Computed values

r²SCAN+SOC gives a Zr atom occupying a Sc lattice site (14-fold site) in Sc$_4$RuInGa$_2$ (R$\bar{3}$m, #166) (1 in 16) a near-Fermi-level density of states (DOS, window half-width ≈ 0.4 eV) of 0.434 states/eV per atom.

DFT (PBEsol) predicts that the neutral Zr vacancy in Zr$_4$FeCo (I422, #97) (24-atom cell) has a near-Fermi-level density of states (DOS, window half-width ≈ 0.4 eV) of 1.134 states/eV per atom.

HSE06 hybrid DFT gives a neutral As antisite on the Ga site (next to 4 As) in Ga$_5$NAs$_4$ (Imm2, #44) (30-atom cell) a near-Fermi-level density of states (DOS, window half-width ≈ 0.4 eV) of 0.107 states/eV per atom.

AM05 predicts that an Au atom occupying a Pd lattice site in Ca$_2$PdNi$_3$As$_4$ (P$\bar{4}$m2, #115) (1 in 4) has a near-Fermi-level density of states (DOS, window half-width ≈ 0.4 eV) of 0.527 states/eV per atom.

r2SCAN meta-GGA gives RuPtNiAl$_3$ (P4mm, #99) a near-Fermi-level density of states (DOS, window half-width ≈ 0.4 eV) of 0.289 states/eV per atom.

BLYP predicts that a Ca atom occupying a Mg lattice site in MgIrNiGa (F$\bar{4}$3m, #216) (25% Ca) has a near-Fermi-level density of states (DOS, window half-width ≈ 0.4 eV) of 0.410 states/eV per atom.

HSE06 hybrid DFT predicts that Si substituting for C (next to 4 Nb and 2 V) in Nb4VC5 (C2/m) (1 in 15) has a near-Fermi-level density of states (DOS, window half-width ≈ 0.4 eV) of 0.274 states/eV per atom.

DFT-LDA predicts that La$_2$CuGa$_4$Al$_3$ (C222, #21) has a near-Fermi-level density of states (DOS, window half-width ≈ 0.4 eV) of 0.298 states/eV per atom.

r2SCAN meta-GGA predicts that Sr$_2$Pd$_4$ZnSi$_3$ (P$\bar{4}$m2, #115) has a near-Fermi-level density of states (DOS, window half-width ≈ 0.4 eV) of 0.475 states/eV per atom.

DFT-LDA gives Sc$_6$P$_2$S$_3$O (P$\bar{1}$, #2) a near-Fermi-level density of states (DOS, window half-width ≈ 0.4 eV) of 0.405 states/eV per atom.

HSE06 hybrid DFT predicts that the neutral Se vacancy in MoCu$_3$Se$_4$ (P$\bar{4}$3m, #215) (32-atom cell) (remark: doubtful: the average over energy may be far from the value at the Fermi level itself, and can even change the other way) has a near-Fermi-level density of states (DOS, window half-width ≈ 0.4 eV) of 0.416 states/eV per atom.

HISS predicts that Ni substituting for Pt (next to 10 Pt and 2 Sc) in ScPt7 (Fm-3m) (1 in 28) has a near-Fermi-level density of states (DOS, window half-width ≈ 0.4 eV) of 0.661 states/eV per atom.

vdW-DF gives Pt substituting for Ni in NiCo2O4 (I41/amd) (1 in 4) a near-Fermi-level density of states (DOS, window half-width ≈ 0.4 eV) of 0.637 states/eV per atom, a spin polarization near the Fermi level of -37.89 %, a total spin magnetic moment of the cell of 7.153 μ_B and a highest spin magnetic moment among all atomic sites of 1.326 μ_B.

MS2 predicts that TiNbCAs (P6$_3$mc, #186) has a near-Fermi-level density of states (DOS, window half-width ≈ 0.4 eV) of 0.291 states/eV per atom.

r2SCAN meta-GGA gives ordered Ba$_{2.5}$Sr$_{2.5}$Mg (C2/m, #12) a near-Fermi-level density of states (DOS, window half-width ≈ 0.4 eV) of 1.334 states/eV per atom.

r²SCAN+rVV10 gives a neutral Al antisite on the Ni site in TiRuNiAl (F$\bar{4}$3m, #216) (32-atom cell) a near-Fermi-level density of states (DOS, window half-width ≈ 0.4 eV) of 0.646 states/eV per atom.

DFT (PBEsol) predicts that Pd7Ag (Fm-3m) has a near-Fermi-level density of states (DOS, window half-width ≈ 0.4 eV) of 1.364 states/eV per atom.

HISS predicts that Y$_5$ScPt$_6$ (C2/m, #12) has a near-Fermi-level density of states (DOS, window half-width ≈ 0.4 eV) of 0.457 states/eV per atom.

HSE06 hybrid DFT predicts that a neutral Ca vacancy (16-fold site) in Ca3Pt2Ni7 (R-3m) (36-atom cell) has a near-Fermi-level density of states (DOS, window half-width ≈ 0.4 eV) of 0.234 states/eV per atom, a spin polarization near the Fermi level of -6.75 % and a highest spin magnetic moment among all atomic sites of 0.986 μ_B.

HSE06 hybrid DFT predicts that a N atom occupying a C lattice site (site 2 of 2) in Ti$_4$C$_3$S (P6$_3$/mmc, #194) (5.56% N) has a near-Fermi-level density of states (DOS, window half-width ≈ 0.4 eV) of 0.243 states/eV per atom.

r²SCAN+rVV10 predicts that the neutral Ta vacancy (site 1 of 3) in Ta$_5$W$_3$ (P4/mmm, #123) (32-atom cell) has a near-Fermi-level density of states (DOS, window half-width ≈ 0.4 eV) of 0.922 states/eV per atom.

MS-B86bl predicts that the neutral Se vacancy in ScGeSe (P4/nmm, #129) (24-atom cell) has a near-Fermi-level density of states (DOS, window half-width ≈ 0.4 eV) of 0.296 states/eV per atom.

DFT (PBEsol) gives an Y atom occupying a Ca lattice site (next to 4 Ca and 12 Pt) in Ca$_3$LaPt$_8$ (Cm, #8) (1 in 9) a near-Fermi-level density of states (DOS, window half-width ≈ 0.4 eV) of 0.593 states/eV per atom.

r²SCAN+SOC gives a Bi atom occupying a Ca lattice site in CaCu$_2$O$_3$ (Pmmn, #59) (1 in 8) a near-Fermi-level density of states (DOS, window half-width ≈ 0.4 eV) of 0.283 states/eV per atom.

HSE06 hybrid DFT gives Sr2PtPd3Ga4 (P-4m2) a near-Fermi-level density of states (DOS, window half-width ≈ 0.4 eV) of 0.404 states/eV per atom.

HSE06+D3(BJ) gives ZrSnS$_3$Se (Cm, #8) a near-Fermi-level density of states (DOS, window half-width ≈ 0.4 eV) of 0.048 states/eV per atom.

DFT (PBEsol) gives a Ge atom occupying a Si lattice site (next to 1 Si, 5 Ti and 3 Zr) in Zr$_2$Ti$_3$Si$_4$ (P2$_1$/c, #14) (1 in 16) a near-Fermi-level density of states (DOS, window half-width ≈ 0.4 eV) of 0.614 states/eV per atom.

DFT (PBEsol) predicts that In8Bi4SeS3 (C222) has a near-Fermi-level density of states (DOS, window half-width ≈ 0.4 eV) of 0.317 states/eV per atom and a maximum zone-centre phonon frequency ω$_{max}$ of the modelled cell of 193.4 1/cm.

r²SCAN+D3(BJ) gives an I atom occupying a Te lattice site (site 2 of 3) in ordered Hf$_{0.5}$Zr$_{0.5}$Se$_{0.5}$Te$_{1.5}$ (Cm, #8) (1 in 18) a near-Fermi-level density of states (DOS, window half-width ≈ 0.4 eV) of 0.260 states/eV per atom.

rSCAN gives a Ca atom occupying an Y lattice site in C14 YOs$_2$ (25% Ca) a near-Fermi-level density of states (DOS, window half-width ≈ 0.4 eV) of 0.873 states/eV per atom.

vdW-DF-cx gives HfNbTe$_4$ (P$\bar{3}$m1, #164) a near-Fermi-level density of states (DOS, window half-width ≈ 0.4 eV) of 0.475 states/eV per atom.

DFT (PBEsol) predicts that ordered Sn$_{0.375}$Ge$_{0.625}$ (P$\bar{4}$m2, #115) has a near-Fermi-level density of states (DOS, window half-width ≈ 0.4 eV) of 0.094 states/eV per atom.